With N12, we obtain for Mg₂SiO₄ (magnesium orthosilicate) (Cmc2₁) a calculated largest spacing between adjacent energy levels near the Fermi level of 5.035 eV and a calculated E_gap (HOMO-LUMO) of 5.035 eV. In experiments on Mg2SiO4 (forsterite, Pnma), the band gap is 8.8 eV.
Calculations on a (110)-oriented NbPdTiZn surface (P4mm) (7.9 Å thin film) with PET-OMAD-S (machine-learned potential) yield a specific surface energy of 1.8 J m⁻².
Calculations on GeLaMg₂Sn (I4mm) with OFR2 yield a N(E) within ~0.2 eV of E_F of 0.460 states/eV per atom.
Calculations on Al₂Cl₈Ti (C2/c) with HSE06+D3(BJ) yield a calculated E_gap (HOMO-LUMO) of 2.937 eV and a maximum site-projected spin moment of 1.646 μ_B.
Calculations on a (100)-oriented Na₂O₄PTl surface (I4̄2m) (11.2 Å thin film) with HISS+SOC yield a calculated bandgap of 3.8 eV.
Calculations on C₆Hf₅Nb₄ (P1) with r²SCAN yield a N(E) within ~0.4 eV of E_F of 0.334 states/eV per atom.
Calculations on the (10-10) surface of HfIrGe (P63mc) (11.0 Å film) with LDA (remark: doubtful: it includes the strain energy of another functional's geometry) yield a specific surface energy of 2.2 J m⁻².
With PBE0, we obtain for AlN₇Sc₆ (R3̄m) a calculated largest spacing between adjacent energy levels near the Fermi level of 1.732 eV and a calculated E_gap (HOMO-LUMO) of 1.732 eV.
Calculations on a neutral P interstitial in Ga4Al4N7P (Cm) (32-atom cell, from the pure elements) with HSE06 (remark: doubtful: it includes the strain energy of another functional's geometry) yield a formation energy of 5.4 eV.
With v2-sregTM, we obtain for AuNi₂Pt₃ (P4/mmm) a total magnetic moment per atom of 0.4 μ_B/atom.
Calculations on a (112̄0)-oriented BaClNSr surface (R3m) (11.8 Å thin film) with PBEsol yield a specific surface energy of 0.6 J m⁻².
With PBEsol, we obtain for Cs2Pt2NiSe4 (Fmmm) a compression modulus of 21 GPa.
With HSE12s, we obtain for Co₂CuTa₃ (P4/mmm) a N(E) within ~0.4 eV of E_F of 0.786 states/eV per atom.
Calculations on SnGePt2O8 (Immm) with HSE06 yield a harmonic average of the effective mass of holes over crystal directions of 1.459 m0.
Calculations on ordered Sc₂Si₀.₅Ge₀.₅O₅ (I4̄m2) with MACE-MPA-0 (machine-learned potential) yield a formation energy per atom of -3.2 eV/atom.
Calculations on a (112̄0)-oriented CoH₆LiNa₂ surface (P3̄m1) (5.0 Å thin film) with HSE06 yield a calculated bandgap of 4.2 eV.